Relaxed structures from a DFT study of interstitial Ni inside the layer in free-standing monolayer 1T-PtSe2

They can include metastable forms and reference structures, such as a clean host or a free molecule. Learned potentials proposed many of the starting structures, and made any amorphous part.

A slab (NiPt25Se50, charge +2, net moment 2 μB), relaxed in HSE06:
76
Lattice="18.4601 0 0 -9.23 15.9869 0 0 0 19" pbc="T T F"
Se 16.34 1.261 7.905
Pt 18.365 0.022 8.042
Se 2.001 1.088 8.018
Se 9.319 13.661 7.993
Se 5.492 1.05 8.207
Se 9.213 1.052 8.184
Se 12.914 1.072 8.15
Se -0.007 4.243 8.198
Se 3.653 4.225 8.197
Se 7.353 4.255 8.181
Se 11.06 4.269 8.159
Se 14.759 4.273 8.157
Se -1.833 7.469 8.218
Se 1.829 7.461 8.21
Se 5.517 7.468 8.188
Se 9.219 7.479 8.176
Se 12.926 7.477 8.185
Se -3.68 10.676 8.239
Se 0.001 10.659 8.231
Se 3.685 10.671 8.2
Se 7.398 10.697 8.182
Se 11.072 10.688 8.198
Se -1.858 13.836 8.236
Se 1.846 13.844 8.204
Se -5.538 13.853 8.245
Se 5.566 13.876 8.173
Pt 11.077 0.004 9.483
Pt 14.784 0.032 9.463
Pt 1.813 3.147 9.519
Pt 5.516 3.189 9.503
Pt 9.218 3.199 9.471
Pt 12.912 3.203 9.459
Pt 16.593 3.19 9.488
Pt -0.002 6.378 9.519
Pt 3.681 6.382 9.495
Pt 7.374 6.397 9.477
Pt 11.067 6.4 9.471
Pt 14.765 6.396 9.494
Pt -5.54 9.598 9.512
Pt -1.84 9.59 9.536
Pt 1.854 9.592 9.518
Pt 5.544 9.606 9.487
Pt 9.226 9.606 9.493
Pt 0.008 12.791 9.53
Pt 3.716 12.806 9.496
Pt 7.425 12.836 9.49
Pt -1.858 15.985 9.51
Pt -7.374 12.797 9.561
Pt -3.691 12.789 9.567
Pt -5.558 15.968 9.566
Ni -9.153 15.971 10.619
Se 3.677 2.128 10.847
Se 7.38 2.142 10.793
Se 11.073 2.145 10.77
Se 14.746 2.142 10.795
Se -1.864 5.306 10.804
Se 1.851 5.284 10.795
Se 5.537 5.325 10.789
Se 9.223 5.331 10.77
Se 12.907 5.324 10.774
Se -3.701 8.516 10.819
Se 0.013 8.509 10.828
Se 3.713 8.518 10.795
Se 7.387 8.527 10.783
Se 11.064 8.521 10.791
Se 1.88 11.736 10.816
Se 9.225 11.727 10.834
Se 5.59 11.75 10.773
Se 0.008 14.939 10.81
Se 3.724 14.956 10.776
Se -5.541 11.702 10.855
Se -1.831 11.721 10.85
Se -3.684 14.937 10.85
Se -0.057 2.344 10.993
Se 7.216 14.872 10.959
Se -7.091 14.734 11.095

A slab (NiPt25Se50, charge +1, net moment 3 μB), relaxed in HSE06:
76
Lattice="18.4601 0 0 -9.23 15.9869 0 0 0 19" pbc="T T F"
Se 16.412 1.382 7.953
Se 9.405 13.547 7.974
Se 1.865 1.07 8.068
Se 12.927 1.089 8.143
Se 7.408 10.658 8.148
Se 5.592 13.887 8.124
Pt 9.033 15.888 8.103
Se 5.464 1.034 8.194
Se 9.207 1.055 8.168
Se 3.626 4.214 8.193
Se 7.337 4.238 8.178
Se -0.034 4.286 8.233
Se 11.053 4.265 8.169
Se 14.748 4.31 8.193
Se 5.516 7.449 8.17
Se 9.218 7.446 8.172
Se 1.822 7.464 8.211
Se 12.922 7.463 8.207
Se 11.105 10.625 8.198
Se 0.003 10.66 8.22
Se 3.697 10.667 8.165
Se -5.532 13.815 8.238
Se -1.855 13.834 8.213
Se 1.855 13.856 8.164
Se -1.842 7.477 8.251
Se -3.676 10.656 8.253
Pt 14.814 0.05 9.422
Pt 3.736 12.816 9.441
Pt 7.451 12.812 9.428
Pt 11.085 0.01 9.455
Pt 1.777 3.162 9.526
Pt 5.491 3.171 9.492
Pt 9.204 3.19 9.469
Pt 12.905 3.209 9.472
Pt -1.886 3.265 9.543
Pt -3.701 6.416 9.535
Pt 3.674 6.378 9.485
Pt 7.363 6.379 9.47
Pt 11.06 6.388 9.486
Pt -5.525 9.576 9.537
Pt 1.866 9.605 9.5
Pt 5.55 9.598 9.456
Pt 9.231 9.576 9.477
Pt 0.021 12.8 9.501
Pt -5.598 15.944 9.531
Pt -1.869 15.981 9.486
Pt -0.003 6.409 9.552
Pt -1.828 9.602 9.552
Pt -7.343 12.726 9.551
Pt -3.679 12.781 9.556
Ni 0.107 0.058 10.634
Se 5.601 11.757 10.724
Se 3.751 14.962 10.722
Se 3.64 2.102 10.815
Se 7.359 2.128 10.778
Se 11.063 2.135 10.763
Se 14.738 2.141 10.793
Se 1.854 5.303 10.808
Se 5.521 5.31 10.778
Se 9.207 5.317 10.774
Se 12.897 5.325 10.801
Se 0.036 8.547 10.841
Se 3.719 8.524 10.775
Se 7.379 8.516 10.765
Se 11.06 8.509 10.803
Se -1.808 11.743 10.844
Se 9.224 11.699 10.799
Se 1.905 11.758 10.777
Se -3.705 14.941 10.814
Se 0.012 14.946 10.777
Se -1.863 5.374 10.872
Se -3.68 8.534 10.86
Se -5.505 11.685 10.877
Se 7.277 14.867 10.886
Se -0.083 2.42 11.035
Se -7.162 14.705 11.047

A slab (NiPt25Se50, net moment 2 μB), relaxed in HSE06:
76
Lattice="18.4601 0 0 -9.23 15.9869 0 0 0 19" pbc="T T F"
Se 16.431 1.423 7.984
Se 9.448 13.52 7.986
Se 1.809 1.044 8.083
Se 9.209 1.061 8.145
Se 12.935 1.102 8.135
Se 5.523 7.445 8.145
Se 3.71 10.669 8.136
Se 7.422 10.651 8.136
Se 1.865 13.865 8.136
Se 5.608 13.895 8.111
Pt 8.962 15.833 8.149
Se 5.456 1.027 8.165
Se 3.618 4.212 8.165
Se 7.334 4.234 8.162
Se -0.05 4.307 8.225
Se 11.049 4.268 8.167
Se 14.736 4.339 8.2
Se 9.22 7.436 8.167
Se -1.85 7.484 8.247
Se 1.825 7.467 8.185
Se 12.917 7.458 8.21
Se -3.674 10.643 8.247
Se 11.125 10.593 8.201
Se 0.008 10.662 8.195
Se -5.525 13.79 8.225
Se -1.85 13.834 8.185
Pt 11.089 0.014 9.432
Pt 14.821 0.059 9.412
Pt 5.557 9.597 9.433
Pt 3.743 12.819 9.414
Pt 7.462 12.807 9.413
Pt 1.759 3.161 9.494
Pt 5.479 3.163 9.464
Pt 9.198 3.187 9.457
Pt 12.901 3.217 9.471
Pt -1.902 3.309 9.545
Pt -3.705 6.431 9.544
Pt -0.001 6.423 9.536
Pt 3.672 6.375 9.456
Pt 7.359 6.372 9.457
Pt 11.057 6.384 9.489
Pt -5.513 9.563 9.544
Pt -1.819 9.608 9.543
Pt 1.874 9.61 9.472
Pt 9.237 9.564 9.472
Pt -7.315 12.685 9.545
Pt -3.667 12.774 9.536
Pt 0.03 12.804 9.471
Pt -5.612 15.93 9.494
Pt -1.873 15.979 9.455
Ni 0.129 0.073 10.636
Se 3.721 8.523 10.747
Se 1.912 11.762 10.746
Se 5.598 11.754 10.704
Se 0.012 14.947 10.747
Se 3.748 14.958 10.703
Se 3.619 2.09 10.769
Se 7.346 2.12 10.753
Se 11.056 2.13 10.75
Se 14.735 2.15 10.782
Se 1.853 5.306 10.781
Se 5.509 5.301 10.753
Se 9.197 5.31 10.769
Se 12.895 5.33 10.807
Se 7.372 8.51 10.751
Se 11.064 8.502 10.807
Se 0.051 8.56 10.824
Se 9.23 11.687 10.783
Se -1.791 11.751 10.824
Se -3.708 14.939 10.781
Se -1.859 5.408 10.879
Se -3.662 8.544 10.868
Se -5.475 11.672 10.879
Se 7.288 14.867 10.859
Se -0.1 2.425 11.014
Se -7.177 14.687 11.016

A slab (NiPt25Se50, charge -1, net moment 3 μB), relaxed in HSE06:
76
Lattice="18.4601 0 0 -9.23 15.9869 0 0 0 19" pbc="T T F"
Se 16.372 1.348 7.999
Se 9.356 13.502 7.997
Pt 9.013 15.86 8.025
Se 5.494 1.044 8.246
Se 1.896 1.092 8.16
Se 9.216 1.066 8.217
Se 12.918 1.085 8.199
Se 3.654 4.232 8.245
Se 7.35 4.24 8.237
Se 11.047 4.262 8.218
Se 14.734 4.319 8.216
Se 5.534 7.443 8.214
Se 9.218 7.431 8.216
Se 1.845 7.461 8.231
Se 12.91 7.45 8.225
Se -3.681 10.648 8.25
Se 7.401 10.64 8.195
Se 11.11 10.597 8.213
Se 0.011 10.662 8.221
Se 3.713 10.663 8.197
Se -1.844 13.851 8.232
Se 1.863 13.868 8.199
Se 5.598 13.887 8.191
Se -0.018 4.288 8.256
Se -1.848 7.471 8.251
Se -5.523 13.824 8.255
Pt 11.086 0.006 9.508
Pt 14.798 0.042 9.482
Pt 5.502 3.174 9.546
Pt 9.21 3.188 9.529
Pt 12.907 3.21 9.513
Pt -1.892 3.279 9.538
Pt 3.682 6.386 9.529
Pt 7.369 6.378 9.527
Pt 11.063 6.384 9.528
Pt -5.518 9.567 9.549
Pt -1.826 9.601 9.547
Pt 1.867 9.605 9.515
Pt 5.551 9.593 9.504
Pt 9.236 9.568 9.509
Pt -7.335 12.705 9.535
Pt 0.024 12.797 9.516
Pt 3.73 12.808 9.484
Pt 7.439 12.789 9.479
Pt -1.857 15.979 9.531
Pt 1.797 3.183 9.56
Pt -3.701 6.42 9.551
Pt 0.001 6.414 9.555
Pt -3.673 12.777 9.555
Pt -5.574 15.948 9.56
Ni 0.108 0.064 10.505
Se 3.644 2.101 10.845
Se 7.366 2.118 10.836
Se 11.071 2.129 10.817
Se 14.751 2.152 10.809
Se 5.52 5.317 10.834
Se 9.215 5.318 10.834
Se 12.911 5.333 10.834
Se 3.704 8.535 10.818
Se 7.382 8.52 10.813
Se 11.075 8.511 10.832
Se 0.03 8.555 10.844
Se -1.805 11.732 10.844
Se 1.888 11.745 10.801
Se 5.568 11.742 10.787
Se 9.242 11.694 10.806
Se 0.015 14.922 10.821
Se 3.727 14.932 10.79
Se 1.843 5.342 10.851
Se -1.856 5.395 10.881
Se -3.665 8.54 10.87
Se -5.486 11.678 10.879
Se -3.682 14.907 10.852
Se 7.291 14.862 10.89
Se -0.093 2.398 11.003
Se -7.203 14.704 10.999

A slab (NiPt25Se50, charge -2, net moment 2 μB), relaxed in HSE06:
76
Lattice="18.4601 0 0 -9.23 15.9869 0 0 0 19" pbc="T T F"
Se 9.239 13.588 8.049
Pt 9.199 15.97 7.996
Se 2.041 1.179 8.128
Se 16.386 1.208 8.05
Se 11.047 4.255 8.245
Se 14.738 4.274 8.217
Se 9.209 7.438 8.244
Se 12.894 7.444 8.207
Se -1.852 7.454 8.218
Se 1.857 7.452 8.244
Se 11.071 10.626 8.216
Se -3.701 10.656 8.217
Se 0.007 10.662 8.215
Se 3.71 10.66 8.24
Se 7.376 10.651 8.25
Se -1.848 13.87 8.244
Se 1.857 13.87 8.24
Se 5.525 1.061 8.292
Se 9.221 1.071 8.26
Se 12.912 1.061 8.251
Se 0.003 4.251 8.271
Se 3.682 4.254 8.292
Se 7.365 4.252 8.28
Se 5.539 7.45 8.259
Se -5.547 13.864 8.269
Se 5.572 13.875 8.27
Pt 12.911 3.199 9.538
Pt 16.578 3.226 9.531
Pt -0.006 6.404 9.542
Pt 11.064 6.388 9.54
Pt 14.757 6.403 9.522
Pt -1.844 9.593 9.516
Pt 1.848 9.598 9.532
Pt 9.225 9.581 9.536
Pt 12.924 9.577 9.522
Pt 11.083 12.743 9.529
Pt -3.687 12.78 9.542
Pt 0.006 12.788 9.532
Pt 3.701 12.795 9.544
Pt 14.777 0.019 9.552
Pt 1.835 3.202 9.596
Pt 5.522 3.188 9.593
Pt 9.219 3.191 9.571
Pt 3.684 6.398 9.574
Pt 7.373 6.388 9.571
Pt 5.536 9.594 9.56
Pt 7.406 12.787 9.551
Pt -5.54 15.975 9.595
Pt -1.847 15.978 9.574
Pt 1.847 15.984 9.561
Ni 0.101 0.06 10.481
Se 14.759 2.149 10.833
Se 12.922 5.337 10.833
Se -3.68 8.533 10.828
Se -0.005 8.543 10.828
Se 11.083 8.522 10.832
Se -1.835 11.712 10.828
Se 1.848 11.724 10.833
Se 9.241 11.707 10.831
Se 3.672 2.12 10.892
Se 7.38 2.117 10.884
Se 11.077 2.127 10.86
Se 5.524 5.333 10.884
Se 9.228 5.328 10.87
Se -1.86 5.392 10.858
Se 1.821 5.382 10.891
Se 3.674 8.544 10.864
Se 7.381 8.529 10.859
Se -5.491 11.68 10.857
Se 5.511 11.723 10.873
Se -3.66 14.873 10.891
Se 0.006 14.896 10.864
Se 3.679 14.898 10.874
Se 7.29 14.866 10.938
Se -0.073 2.391 11.004
Se -7.2 14.729 11

A slab (NiPt25Se50, charge -2, net moment 2 μB), relaxed in HSE06:
76
Lattice="18.4601 0 0 -9.23 15.9869 0 0 0 19" pbc="T T F"
Pt 18.398 0.034 7.876
Se 16.351 1.218 8.048
Se 2.057 1.175 8.137
Se 9.242 13.615 8.133
Se 5.536 1.059 8.347
Se 9.228 1.076 8.332
Se 12.909 1.066 8.319
Se 0.007 4.234 8.331
Se 3.696 4.262 8.338
Se 7.387 4.264 8.346
Se 11.065 4.27 8.336
Se 14.761 4.276 8.319
Se 1.859 7.448 8.319
Se -1.851 7.451 8.319
Se 5.549 7.455 8.337
Se 9.231 7.459 8.346
Se 12.913 7.459 8.332
Se -3.7 10.659 8.332
Se 0.004 10.656 8.307
Se 3.71 10.654 8.319
Se 7.388 10.656 8.338
Se 11.081 10.664 8.346
Se -1.85 13.863 8.332
Se 1.852 13.865 8.319
Se 5.568 13.866 8.331
Se -5.551 13.864 8.368
Pt 14.778 0.013 9.602
Pt 1.846 3.182 9.63
Pt 5.534 3.192 9.644
Pt 9.23 3.197 9.646
Pt 12.925 3.196 9.622
Pt 16.608 3.184 9.601
Pt -3.688 6.395 9.634
Pt 0.003 6.388 9.617
Pt 3.692 6.392 9.64
Pt 7.385 6.395 9.649
Pt 11.077 6.396 9.646
Pt -5.532 9.592 9.645
Pt -1.84 9.589 9.618
Pt 1.85 9.591 9.614
Pt 5.541 9.595 9.64
Pt 9.233 9.599 9.644
Pt -3.689 12.788 9.643
Pt 0.006 12.787 9.618
Pt 3.701 12.792 9.617
Pt 7.399 12.798 9.63
Pt -1.843 15.983 9.645
Pt 1.849 15.984 9.634
Pt 3.691 -0.001 9.657
Pt -7.383 12.791 9.656
Ni -9.156 15.943 10.306
Se 3.683 2.129 10.937
Se 7.385 2.124 10.947
Se 11.084 2.125 10.935
Se 14.778 2.127 10.9
Se 1.832 5.346 10.944
Se 5.533 5.328 10.945
Se 12.932 5.326 10.935
Se -1.831 5.351 10.942
Se -3.67 8.531 10.942
Se 0.006 8.525 10.914
Se 3.678 8.535 10.94
Se 7.383 8.532 10.945
Se 11.084 8.531 10.947
Se -1.83 11.715 10.925
Se 1.851 11.721 10.914
Se 5.517 11.728 10.944
Se 9.228 11.734 10.936
Se 0.007 14.901 10.942
Se 3.682 14.898 10.942
Se -0.012 2.255 11.021
Se 9.233 5.328 10.954
Se -5.502 11.71 10.968
Se -3.661 14.898 10.968
Se 7.27 14.869 11.025
Se -7.2 14.815 11.124

A slab (NiPt25Se50, charge +2, net moment 2 μB), relaxed in r2SCAN+rVV10:
76
Lattice="18.4222 0 0 -9.2111 15.9541 0 0 0 19" pbc="T T F"
Se 9.335 13.516 7.943
Se 1.926 1.117 8.027
Se 16.383 1.324 7.951
Se 5.572 13.853 8.146
Pt 9.091 15.879 8.071
Se 5.472 1.04 8.21
Se 9.199 1.05 8.201
Se 12.909 1.074 8.179
Se 3.636 4.22 8.212
Se 7.341 4.238 8.199
Se -0.019 4.261 8.236
Se 11.052 4.257 8.202
Se 14.743 4.283 8.228
Se 1.821 7.446 8.239
Se 5.509 7.441 8.202
Se 9.213 7.441 8.201
Se 12.912 7.455 8.247
Se 0.001 10.637 8.248
Se 3.684 10.643 8.198
Se 7.384 10.64 8.178
Se 11.08 10.624 8.226
Se -5.533 13.808 8.233
Se -1.853 13.809 8.236
Se 1.848 13.824 8.198
Se -1.833 7.454 8.276
Se -3.672 10.64 8.274
Pt 11.065 0.006 9.513
Pt 14.795 0.037 9.475
Pt 5.497 3.174 9.53
Pt 9.2 3.187 9.518
Pt 12.895 3.193 9.526
Pt 3.673 6.368 9.536
Pt 7.36 6.374 9.518
Pt 11.05 6.38 9.54
Pt 5.537 9.579 9.514
Pt 9.212 9.57 9.524
Pt 3.724 12.786 9.497
Pt 7.429 12.792 9.473
Pt -1.86 15.952 9.534
Pt 1.796 3.149 9.557
Pt 16.572 3.201 9.574
Pt -3.681 6.388 9.587
Pt 0.002 6.378 9.593
Pt -5.52 9.573 9.586
Pt -1.83 9.58 9.596
Pt 1.858 9.581 9.554
Pt -3.688 12.768 9.59
Pt 0.015 12.773 9.553
Pt 11.056 12.75 9.57
Pt -5.589 15.937 9.553
Ni 0.054 0.034 10.586
Se 7.355 2.132 10.846
Se 11.05 2.131 10.84
Se 5.524 5.303 10.847
Se 9.198 5.311 10.845
Se 7.371 8.504 10.84
Se 5.588 11.734 10.803
Se 3.744 14.927 10.802
Se 3.653 2.109 10.879
Se 14.729 2.12 10.87
Se -1.844 5.32 10.928
Se 1.856 5.286 10.878
Se 12.88 5.306 10.877
Se -3.679 8.513 10.925
Se 0.028 8.516 10.908
Se 3.711 8.507 10.854
Se 11.035 8.501 10.876
Se -5.527 11.699 10.925
Se -1.824 11.723 10.906
Se 1.894 11.731 10.855
Se 9.201 11.695 10.868
Se -3.708 14.92 10.873
Se 0.011 14.916 10.852
Se 7.288 14.842 10.958
Se -0.034 2.328 11.057
Se -7.218 14.763 11.051

A slab (NiPt25Se50, charge +2, net moment 2 μB), relaxed in rev-vdW-DF2:
76
Lattice="18.5935 0 0 -9.2967 16.1024 0 0 0 19" pbc="T T F"
Se 16.523 1.348 7.946
Se 9.43 13.64 7.949
Se 1.942 1.12 8.021
Se 5.62 13.98 8.147
Pt 9.158 16.025 8.075
Se 5.524 1.048 8.215
Se 9.283 1.059 8.211
Se 13.025 1.086 8.185
Se -0.025 4.297 8.244
Se 3.67 4.26 8.215
Se 7.41 4.278 8.205
Se 11.155 4.299 8.212
Se 14.881 4.326 8.245
Se 1.835 7.513 8.249
Se 5.558 7.51 8.21
Se 9.301 7.511 8.212
Se 3.717 10.74 8.206
Se 7.454 10.738 8.185
Se 11.187 10.726 8.246
Se -5.587 13.932 8.245
Se -1.873 13.936 8.249
Se 1.863 13.952 8.207
Se -1.852 7.522 8.294
Se 13.035 7.526 8.269
Se -3.709 10.738 8.295
Se -0.001 10.734 8.262
Pt 11.167 0.006 9.523
Pt 14.932 0.037 9.474
Pt 5.547 3.203 9.534
Pt 9.285 3.216 9.527
Pt 13.015 3.222 9.537
Pt 3.706 6.424 9.545
Pt 7.427 6.433 9.527
Pt 5.588 9.668 9.522
Pt 9.298 9.661 9.537
Pt 3.757 12.904 9.505
Pt 7.498 12.914 9.475
Pt -1.881 16.099 9.545
Pt 1.81 3.169 9.554
Pt 16.728 3.225 9.589
Pt -3.713 6.445 9.611
Pt 0.002 6.433 9.607
Pt 11.153 6.44 9.556
Pt -5.572 9.664 9.611
Pt -1.847 9.668 9.614
Pt 1.874 9.668 9.565
Pt -3.724 12.887 9.607
Pt 0.013 12.891 9.566
Pt 11.157 12.876 9.589
Pt -5.647 16.085 9.555
Ni 0.03 0.017 10.598
Se 5.638 11.845 10.812
Se 3.78 15.062 10.812
Se 3.683 2.127 10.878
Se 14.866 2.134 10.88
Se 7.42 2.152 10.854
Se 11.152 2.151 10.851
Se 1.87 5.325 10.887
Se 5.574 5.35 10.854
Se 9.282 5.359 10.857
Se 12.998 5.353 10.895
Se -3.712 8.592 10.948
Se 0.03 8.592 10.923
Se 3.746 8.584 10.864
Se 7.438 8.583 10.851
Se 11.135 8.581 10.895
Se -1.841 11.832 10.923
Se 1.911 11.838 10.867
Se 9.281 11.808 10.88
Se -3.75 15.06 10.888
Se 0.01 15.055 10.864
Se -1.854 5.364 10.951
Se -5.578 11.815 10.952
Se 7.352 14.98 10.962
Se -0.023 2.306 11.053
Se -7.31 14.929 11.054

A slab (NiPt25Se50, charge +1, net moment 3 μB), relaxed in r2SCAN+rVV10:
76
Lattice="18.4222 0 0 -9.2111 15.9541 0 0 0 19" pbc="T T F"
Se 16.383 1.395 7.971
Se 9.4 13.486 7.966
Se 1.854 1.072 8.054
Se 5.583 13.86 8.13
Pt 8.995 15.826 8.101
Se 5.461 1.029 8.191
Se 9.196 1.057 8.184
Se 12.909 1.093 8.172
Se 3.622 4.215 8.191
Se 7.335 4.235 8.19
Se -0.041 4.285 8.24
Se 11.045 4.265 8.208
Se 5.513 7.436 8.184
Se 9.216 7.432 8.208
Se 1.82 7.45 8.226
Se 0.003 10.638 8.243
Se 3.695 10.644 8.176
Se 7.401 10.633 8.171
Se -5.521 13.776 8.239
Se -1.849 13.806 8.225
Se 1.854 13.832 8.177
Se 14.729 4.323 8.253
Se -1.843 7.464 8.297
Se 12.91 7.454 8.274
Se -3.668 10.626 8.297
Se 11.109 10.593 8.252
Pt 11.067 0.012 9.494
Pt 14.795 0.048 9.458
Pt 1.775 3.145 9.527
Pt 5.483 3.166 9.508
Pt 9.191 3.185 9.512
Pt 12.887 3.205 9.532
Pt 3.671 6.364 9.515
Pt 7.354 6.367 9.512
Pt 1.867 9.586 9.538
Pt 5.544 9.578 9.494
Pt 9.219 9.557 9.531
Pt 0.024 12.778 9.538
Pt 3.73 12.79 9.473
Pt 7.438 12.789 9.457
Pt -5.601 15.919 9.526
Pt -1.865 15.951 9.515
Pt -1.872 3.252 9.587
Pt -3.684 6.406 9.622
Pt 0.004 6.395 9.594
Pt 11.046 6.377 9.557
Pt -5.505 9.56 9.622
Pt -1.818 9.586 9.613
Pt -7.331 12.706 9.585
Pt -3.671 12.761 9.593
Ni 0.046 0.027 10.563
Se 3.629 2.095 10.836
Se 7.339 2.126 10.827
Se 11.041 2.128 10.832
Se 5.511 5.293 10.827
Se 9.185 5.303 10.848
Se 3.717 8.506 10.832
Se 7.363 8.498 10.832
Se 1.905 11.736 10.834
Se 5.587 11.733 10.783
Se 0.013 14.921 10.832
Se 3.743 14.926 10.783
Se 14.721 2.126 10.861
Se 1.857 5.283 10.86
Se 12.873 5.309 10.9
Se 0.049 8.528 10.91
Se 11.034 8.494 10.899
Se -1.802 11.733 10.909
Se 9.202 11.685 10.859
Se 7.279 14.838 10.934
Se -3.709 14.921 10.859
Se -0.049 2.311 11.034
Se -1.832 5.352 10.96
Se -3.658 8.524 10.963
Se -5.492 11.692 10.958
Se -7.235 14.756 11.032

A slab (NiPt25Se50, charge +1, net moment 3 μB), relaxed in rev-vdW-DF2:
76
Lattice="18.5935 0 0 -9.2967 16.1024 0 0 0 19" pbc="T T F"
Se 1.873 1.08 8.048
Se 16.53 1.407 7.967
Se 9.484 13.615 7.969
Se 5.632 13.986 8.138
Pt 9.07 15.973 8.109
Se 5.513 1.038 8.193
Se 9.28 1.064 8.193
Se 13.027 1.102 8.178
Se -0.046 4.322 8.244
Se 3.655 4.255 8.193
Se 7.403 4.274 8.195
Se 11.146 4.304 8.215
Se 1.835 7.518 8.234
Se 5.561 7.505 8.193
Se 9.3 7.501 8.216
Se 3.727 10.742 8.186
Se 7.468 10.731 8.178
Se -5.576 13.902 8.244
Se -1.869 13.933 8.234
Se 1.87 13.959 8.186
Se 14.863 4.362 8.26
Se -1.862 7.531 8.307
Se 13.029 7.523 8.285
Se -3.705 10.724 8.307
Se 0.001 10.736 8.253
Se 11.209 10.692 8.26
Pt 11.169 0.011 9.504
Pt 14.934 0.046 9.463
Pt 1.788 3.167 9.525
Pt 5.531 3.194 9.511
Pt 9.274 3.213 9.52
Pt 13.005 3.234 9.54
Pt 3.701 6.42 9.523
Pt 7.419 6.425 9.52
Pt 9.303 9.646 9.54
Pt 1.882 9.674 9.549
Pt 5.594 9.667 9.503
Pt 0.022 12.895 9.549
Pt 3.763 12.908 9.484
Pt 7.507 12.91 9.464
Pt -5.66 16.067 9.525
Pt -1.886 16.098 9.524
Pt -1.89 3.278 9.596
Pt 11.146 6.435 9.567
Pt -3.72 6.463 9.634
Pt 0.002 6.45 9.603
Pt -5.559 9.65 9.634
Pt -1.838 9.674 9.624
Pt -7.403 12.827 9.596
Pt -3.709 12.879 9.603
Ni 0.032 0.018 10.587
Se 3.658 2.112 10.836
Se 7.403 2.145 10.835
Se 11.143 2.147 10.842
Se 5.559 5.339 10.835
Se 3.75 8.582 10.843
Se 7.43 8.576 10.842
Se 1.92 11.843 10.847
Se 5.636 11.842 10.795
Se 0.011 15.059 10.843
Se 3.778 15.063 10.795
Se 14.858 2.143 10.869
Se 1.869 5.324 10.867
Se 9.268 5.351 10.857
Se 12.991 5.356 10.91
Se 0.047 8.603 10.921
Se 11.134 8.572 10.91
Se -1.822 11.841 10.921
Se 9.285 11.796 10.87
Se 7.345 14.976 10.942
Se -3.751 15.059 10.868
Se -0.048 2.306 11.032
Se -1.848 5.397 10.972
Se -3.695 8.602 10.974
Se -5.546 11.803 10.973
Se -7.323 14.907 11.033

A slab (NiPt25Se50, net moment 2 μB), relaxed in rev-vdW-DF2:
76
Lattice="18.5935 0 0 -9.2967 16.1024 0 0 0 19" pbc="T T F"
Se 16.549 1.425 7.977
Se 9.508 13.623 7.979
Se 1.848 1.067 8.076
Se 5.655 14 8.131
Se 5.506 1.037 8.195
Se 9.274 1.065 8.189
Se 13.021 1.11 8.16
Se 3.652 4.249 8.195
Se -0.048 4.337 8.227
Se 7.386 4.264 8.202
Se 11.122 4.295 8.2
Se 14.828 4.374 8.207
Se 1.845 7.522 8.214
Se 5.559 7.499 8.189
Se 9.281 7.484 8.199
Se 13.008 7.51 8.235
Se 0.013 10.743 8.222
Se 3.742 10.749 8.169
Se 7.471 10.722 8.16
Se 11.202 10.655 8.207
Se -5.564 13.893 8.228
Se -1.86 13.939 8.215
Se 1.883 13.969 8.17
Pt 9.047 15.961 8.192
Se -1.863 7.538 8.264
Se -3.7 10.72 8.264
Pt 14.95 0.062 9.447
Pt 7.529 12.915 9.448
Pt 11.175 0.014 9.493
Pt 1.767 3.167 9.521
Pt 5.516 3.185 9.522
Pt 9.262 3.208 9.52
Pt 12.993 3.24 9.516
Pt 3.695 6.419 9.518
Pt 7.409 6.418 9.519
Pt 11.135 6.429 9.54
Pt 9.303 9.633 9.516
Pt 1.89 9.681 9.524
Pt 5.599 9.671 9.492
Pt 0.033 12.898 9.525
Pt 3.779 12.916 9.465
Pt -5.669 16.049 9.521
Pt -1.889 16.093 9.519
Pt -1.917 3.328 9.564
Pt -3.732 6.476 9.585
Pt -0.001 6.466 9.575
Pt -5.554 9.633 9.584
Pt -1.831 9.677 9.585
Pt -7.373 12.778 9.564
Pt -3.697 12.868 9.575
Ni 0.156 0.09 10.668
Se 3.631 2.096 10.833
Se 7.393 2.134 10.84
Se 11.142 2.146 10.832
Se 14.852 2.168 10.839
Se 5.544 5.336 10.839
Se 3.747 8.589 10.83
Se 7.429 8.576 10.831
Se 1.93 11.849 10.822
Se 9.304 11.778 10.839
Se 5.649 11.853 10.779
Se 0.016 15.052 10.831
Se 3.794 15.069 10.779
Se 1.853 5.335 10.854
Se 9.264 5.349 10.851
Se -1.868 5.437 10.936
Se 12.992 5.368 10.876
Se -3.689 8.605 10.932
Se 0.048 8.617 10.89
Se 11.144 8.568 10.876
Se -5.522 11.766 10.936
Se -1.81 11.836 10.891
Se -3.749 15.04 10.855
Se 7.428 15.023 10.871
Se -0.118 2.36 11.022
Se -7.311 14.82 11.023
